Simulation summary

With r²SCAN+rVV10, we obtain for a free-standing (100) film of 6 cation layers cut from brookite (Pbca) TiO2 (indexed on a 9.2 × 5.4 × 5.1 Å cell, with 1 NH3 taken up on each face per 28 Å² cell) (remark: not checked against measurements; these methods wrongly put other TiO2 phases below rutile) an energy relative to the bulk rutile (P42/mnm) phase and free NH3 at 0 K of 125.8 meV per cation and an energy of the crystal that it was cut from relative to the bulk rutile (P42/mnm) phase of -15.8 meV per cation.